{"compound": "NaZnGe", "space_group": "P21/c", "system": "(100) surface", "method": "DFT-r2SCAN", "surface formation energy [J m-2]": 0.44}